Simulation summary

HSE06 hybrid DFT gives the Au-Mn pair (Au_Si–Mn_i) in elemental silicon (charge 0, spin 2, about Cs symmetry, nucleus: Si with 4 Si at 2.35 to 2.42 Å and 1 Mn at 2.77 Å, 2.77 Å from the atom with the most spin) (remark: sensitive to the k-mesh; the isotropic part lacks core polarization) a ²⁹Si HFC Axx (principal value of smallest magnitude) of -3.63 MHz, an intermediate-magnitude principal value of the ²⁹Si hyperfine tensor of -4.27 MHz and a ²⁹Si A-tensor eigenvalue of greatest magnitude of -6.87 MHz. HSE06 hybrid DFT gives the As-B pair (As_Si–B_C) in 4H-carborundum [No. 186] (4H polytype, charge +1, spin 1/2, on the quasi-cubic site of C and the quasi-cubic site of Si, about C1 symmetry, nucleus: Si with 4 C at 1.88 to 1.91 Å, 4.77 Å from the atom with the most spin) (remark: probably depends on the cell's size; rough, as it's sensitive to the k-mesh; the isotropic part lacks core polarization) a ²⁹Si HFC Axx (principal value of smallest magnitude) of 4.39 MHz, an intermediate-magnitude principal value of the ²⁹Si hyperfine tensor of 14.8 MHz and a ²⁹Si A-tensor eigenvalue of greatest magnitude of 15.4 MHz.